## the reaction ZrBr4* + Si* → ZrBr3* + SiBr* on Si-terminated ZrSi2(021) (axes c < a < b)
rev-vdW-DF2 results
remark: the saddle has no imaginary mode on a rigid slab
Zr-Br bond length in the transition state (breaking bond): 3.19 Å
Br-Si separation at the saddle point for the nascent bond: 3.28 Å
net charge on the adsorbate at the saddle point (Bader partitioning): -0.50 e
zero-point energy contribution to the forward activation barrier: -0.01 eV